{"compound": "orthorhombic Hf2 S1 Se3", "space_group": "Pmn21", "system": "nanosheet, 3 layers thick", "method": "r²SCAN+D3(BJ)", "hole effective mass (harmonic mean over directions) [m0]": 0.210}
{"compound": "trigonal Mo1 Ta1 W4", "space_group": "P-3m1", "method": "HSEsol", "near-Fermi-level density of states (DOS, window half-width ≈ 0.4 eV) [states/eV per atom]": 0.329}